[SevenNet-l3i5+D3(BJ) (machine-learned potential)] GaMoO4F in P4/nmm, no. 129: lowest optical phonon at the zone centre (negative if imaginary) = -62.89 cm⁻¹